Calculated properties

amorphous InGaZnO4 (a-InGaZnO4), O atom (neighbours Ga at 1.94 Å (which has 5 O), Zn at 1.97 Å (4 O), In at 2.20 Å (5 O), In at 2.33 Å (4 O); 2.62 Å from the defect) at an O vacancy with one H 2.5 Å away (charge 0; as H on metal; the missing O was bonded to 2 In and 2 Zn; the metals nearest to the vacant site are In at 2.3 Å, Zn at 2.4 Å, Zn at 2.4 Å, In at 2.8 Å and Zn at 2.9 Å) by LAK on r²SCAN geometries (remark: a learned potential made the glass; it may ionize in a larger cell; this form is never the stable one in HSE06) -> net s spin on the atom (in its PAW sphere) 0.010 electrons, net p spin on the atom (in its PAW sphere) 0.043 electrons
amorphous In-Ga oxide (In:Ga = 1:5), O atom (neighbours Ga at 1.80 Å (which has 4 O), Ga at 1.98 Å (5 O), In at 2.19 Å (4 O); 2.37 Å from the defect) at an O vacancy with one H 2.8 Å away (charge 0; as H on metal; the missing O was bonded to 1 In and 2 Ga; the metals nearest to the vacant site are Ga at 2.1 Å, In at 2.2 Å, Ga at 2.6 Å, In at 2.8 Å and Ga at 3.2 Å) by HSE06 on r²SCAN geometries (remark: a learned potential made the glass; this form is never the stable one in HSE06) -> net s spin on the atom (in its PAW sphere) 0.005 electrons, net p spin on the atom (in its PAW sphere) 0.060 electrons
Ga-Zn-O in the amorphous phase (Ga:Zn at. ratio 5:1), Zn atom (neighbours O at 1.93, 1.99, 2.00, 2.18 and 2.33 Å; nearest metal Ga at 2.97 Å; 5.13 Å from the defect) at an O vacancy (charge +1; the missing O was bonded to 3 Ga; nearest metals Ga at 1.9 Å, Ga at 2.1 Å, Ga at 2.9 Å, Ga at 3.0 Å and Zn at 3.5 Å) by r²SCAN (remark: a learned potential made the glass; this form is never the stable one in HSE06) -> net s spin on the atom (in its PAW sphere) 0.003 electrons, net p spin on the atom (in its PAW sphere) 0.002 electrons, net d spin on the atom (in its PAW sphere) 0.002 electrons
amorphous Ga2O3 (a-Ga2O3), Ga atom (neighbours O at 1.89, 1.90, 1.91, 1.92 and 1.99 Å; nearest metal Ga at 2.76 Å; 4.85 Å from the defect) at an O vacancy holding one H (charge 0; as H on metal; the missing O was bonded to 3 Ga; nearest metals Ga at 2.0 Å, Ga at 2.1 Å, Ga at 2.1 Å, Ga at 3.0 Å and Ga at 3.2 Å) by HSE06 on r²SCAN geometries (remark: a learned potential made the glass; this form is never the stable one in HSE06) -> net s spin on the atom (in its PAW sphere) 0.002 electrons, net p spin on the atom (in its PAW sphere) 0.004 electrons, net d spin on the atom (in its PAW sphere) 0.005 electrons